With LDA, we obtain for a (11-20) slab of Fe2CoNi (R3m) (t_film = 6.2 Å) a magnetization M of 1.98 μB per atom.
With HISS, we obtain for a (11-20) slab of Co3Zn (R-3m) (t_film = 3.8 Å) (remark: doubtful: the cells may be in different spin or electronic states, so their differences needn't come from the stated change) a magnetization M of 1.42 μB per atom.
With HSE, we obtain for Co2In3 (P-3m1) a magnetization M of 0.63 μB per atom.
Calculations on TiNbCo4Al2 (P4/mmm) with GGA-PBEsol yield a magnetization M of 0.37 μB per atom.
With r2SCAN+rVV10, we obtain for a (010) slab of wolframite NiWO4 (t_film = 11.2 Å) (remark: not the ground state) a magnetization M of 0.33 μB per atom.
Calculations on Rh7Co2 (P-31m) with HSE (remark: not the ground state) yield a magnetization M of 1.28 μB per atom.
Calculations on a (10-10) slab of MnCoGe (P-62m) (t_film = 15.8 Å) with r²SCAN yield a magnetization M of 1.63 μB per atom.
With HSE, we obtain for a (10-10) film of Sc2FeCo3 (thickness: approx. 8 Å, indexing: ordered cell, substitution: Zr for outermost Sc) a magnetization M of 0.96 μB per atom.
With r²SCAN, we obtain for the (11-20) surface of β-USi2 (P6/mmm) (8.0 Å film) a magnetization M of 0.83 μB per atom.
With WC, we obtain for a (001) slab of FeAuZn (P4/nmm) (t_film = 9.5 Å) a magnetization M of 0.79 μB per atom.
Calculations on a (100) slab of CaFeO2Cl (C2/m) (t_film = 14.1 Å) with GGA-PBEsol (remark: not the ground state) yield a magnetization M of 0.72 μB per atom.
Calculations on TiFePt2 (I4/mmm) with LDA yield a magnetization M of 0.59 μB per atom.
Calculations on a (010) slab of Fe2Nb2O7 (C2/m) (t_film = 8.1 Å) with r2SCAN+rVV10 yield a magnetization M of 0.73 μB per atom.
Calculations on BaNiO2 (P3121) with HSE yield a magnetization M of 0.50 μB per atom.
With r²SCAN, we obtain for Co2Pt2NiAl (P4mm) (remark: doubtful) a magnetization M of 0.65 μB per atom.
Calculations on a (100) slab of Fe3Pt2Ni (C2/m) (t_film = 12.8 Å) with GGA-PBEsol yield a magnetization M of 1.63 μB per atom.